Simulation summary

Task: estimate the learned potential, on a structure that it relaxed and DFT didn't result for LaSBr(100) surface in No. 14.
Answer: MLIP adsorption energy of CO (MLIP-relaxed structure) -0.47 eV